Calculated properties

BeZn3Te4 (beryllium zinc telluride) (space group Cm, #8) (Cm chemical order, 46% hetero-pairs) was studied in DFT-PBE, where its density equals 5.400 g/cm3, its mean nearest-neighbor separation equals 2.554 Å, its lattice constant a equals 14.80 Å, its b-axis length equals 8.540 Å, its lattice parameter c equals 7.390 Å and its lattice parameter β (conventional cell) equals 109.6 deg.
Experiment gives unstrained FeCo (phase not stated) a band gap of 0 eV (metallic, no gap). Within PW91, FeCo intermetallic (space group Pm-3m, #221) (with the lattice vectors of FePd) is found to have a calculated bandgap of 0.00 eV.